{"compound": "YAgGa", "space_group": "C2/m", "method": "r2SCAN", "density [g/cm^3]": 7.02, "energy relative to the most stable decomposition products [meV/atom]": 29, "E_coh [eV atom⁻¹]": 3.82, "total density of states (TDOS) at EF [per eV per atom]": 0.43}
{"compound": "AlSbO3", "space_group": "#148", "method": "PBE", "calculated Eg^dir [eV]": 3.99}
{"compound": "K4CrSe2Cl3", "space_group": "#166", "method": "r²SCAN+rVV10", "remark": "the magnetic order is undecided", "largest atomic magnetic moment [μB]": 3.12, "magnetic polarization J [T]": 0.13, "energy gain of the FM state over the most stable alternative spin configuration [meV per magnetic atom]": 0.0}
{"compound": "AgAsSe2", "space_group": "C2/c", "lab value": "AgAsSe2 (rocksalt (B1), Fm-3m): band gap 0.9 eV", "method": "r2SCAN", "calculated energy gap [eV]": 0.18}
{"compound": "strontium gold germanide SrAuGe", "space_group": "#187", "system": "nonmagnetic calculation", "method": "r2SCAN", "mean atomic volume [A^3/atom]": 25.2}
{"compound": "MoBr2F", "space_group": "#59", "method": "r²SCAN+rVV10", "largest atomic magnetic moment [μB]": 1.40, "magnetic polarization J [T]": 0.00}
{"compound": "titanium vanadium boride TiVB", "space_group": "#189", "method": "r2SCAN", "mean atomic volume [A^3/atom]": 11.6}
{"compound": "sodium gold arsenide NaAuAs", "space_group": "#194", "method": "r2SCAN", "density [g/cm^3]": 7.14, "E_coh [eV atom⁻¹]": 2.81, "total density of states (TDOS) at EF [per eV per atom]": 0.57}
{"compound": "MgMnO(PO4)", "space_group": "#15", "method": "r2SCAN", "mean atomic volume [A^3/atom]": 10.8}
{"compound": "potassium barium niobium oxide KBa2Nb3O10", "space_group": "#119", "method": "r2SCAN", "calculated energy gap [eV]": 1.86}
{"compound": "Fe4Co3Ge", "space_group": "Im-3m", "method": "r2SCAN", "density [g/cm^3]": 8.29, "energy relative to the most stable decomposition products [meV/atom]": 119, "E_coh [eV atom⁻¹]": 4.65, "total density of states (TDOS) at EF [per eV per atom]": 0.82}
{"compound": "Ba3Ni4Sb6", "space_group": "C2/m", "method": "r²SCAN+rVV10", "mean atomic volume [A^3/atom]": 26.0}
{"compound": "iron phosphide FeP", "space_group": "#131", "lab value": "FeP (Pnma): formation enthalpy -30 kcal/mol (298 K)", "method": "PBE", "ΔHf [eV atom⁻¹]": -0.21}
{"compound": "RhIrPt7B", "space_group": "R3m", "method": "r2SCAN", "ΔHf [eV atom⁻¹]": -0.08}
{"compound": "Sr3(AsO4)2", "space_group": "#166", "method": "PBE", "magnetic moment [μB/atom]": 0.00}
{"compound": "Li2BaCdAs2", "space_group": "Pmc21", "method": "r2SCAN", "magnetic moment [μB/atom]": 0.00}
{"compound": "magnesium sulfide MgS", "space_group": "#216", "lab value": "MgS (Fm-3m): cohesive energy 185 kcal/mol (298 K); MgS (cubic, Fm-3m): density 2.68 g/cm³ (298 K)", "method": "PBE", "density [g/cm^3]": 2.03, "energy relative to the most stable decomposition products [meV/atom]": 14, "E_coh [eV atom⁻¹]": 3.71}
{"compound": "lithium beryllium nitride LiBeN", "space_group": "#14", "system": "gap: HSE06, wavelength: 589, thickness: 500", "method": "r²SCAN+rVV10 with independent particles and HSE06's gap, where absorption reaches 1 per μm", "remark": "by direct transitions alone, 0.84 eV above the indirect gap", "threshold energy hν for an absorption coefficient of 1 per micron [eV]": 4.72}
{"compound": "cesium molybdenum chloride Cs2MoCl6", "space_group": "#139", "method": "r²SCAN+U+rVV10", "magnetic moment [μB/atom]": 0.00}
{"compound": "BaSb2O6", "space_group": "#162", "method": "PBE", "magnetic moment [μB/atom]": 0.00}
{"compound": "AcSbTe", "space_group": "#129", "method": "r2SCAN", "magnetic moment [μB/atom]": 0.00}
{"compound": "FeIr2Sb2", "space_group": "P-6m2", "method": "PBE", "ΔHf [eV atom⁻¹]": 0.12}
{"compound": "scandium tantalum boride ScTa2B6", "space_group": "#191", "method": "PBE", "density [g/cm^3]": 9.26, "energy relative to the most stable decomposition products [meV/atom]": -97, "E_coh [eV atom⁻¹]": 7.24, "total density of states (TDOS) at EF [per eV per atom]": 0.21}
{"compound": "cesium rubidium iron telluride CsRbFe2Te4", "space_group": "#8", "method": "r²SCAN+rVV10", "magnetic moment [μB/atom]": 0.00}
{"compound": "rubidium bismuth zirconium sulfide RbBiZrS4", "space_group": "#26", "method": "r²SCAN+rVV10", "calculated Eg^dir [eV]": 1.59}
{"compound": "Lu2Pd2ZnGa", "space_group": "P-62m", "method": "r2SCAN", "DOS(EF)/(mean DOS on the fuller side)": 1.39, "electronic density of states (DOS) averaged over the fuller side [per eV per atom]": 0.44}
{"compound": "perovskite YCrO3", "method": "r²SCAN+U", "G [GPa]": 106, "E [GPa]": 272}
{"compound": "Mg4Ni2GeO8", "space_group": "#139", "method": "r²SCAN+U", "mean atomic volume [A^3/atom]": 9.8}
{"compound": "CuMoF8", "space_group": "I-4m2", "method": "r²SCAN+U", "mean atomic volume [A^3/atom]": 12.2}
{"compound": "PaAl2", "space_group": "Fd-3m", "method": "r2SCAN", "density [g/cm^3]": 8.06, "energy relative to the most stable decomposition products [meV/atom]": 7, "E_coh [eV atom⁻¹]": 4.85, "total density of states (TDOS) at EF [per eV per atom]": 1.11}
{"compound": "VNi2Rh", "space_group": "I4/mmm", "method": "r2SCAN", "density [g/cm^3]": 9.53, "energy relative to the most stable decomposition products [meV/atom]": 44, "E_coh [eV atom⁻¹]": 5.10, "total density of states (TDOS) at EF [per eV per atom]": 1.18}
{"compound": "Rh-Ti-Sn compound Rh2TiSn", "space_group": "#225", "method": "r2SCAN", "largest atomic magnetic moment [μB]": 0.35, "magnetic polarization J [T]": 0.18, "absolute value of the spin polarization at EF [%]": 2, "energy gain of the FM state over the most stable alternative spin configuration [meV per magnetic atom]": 4}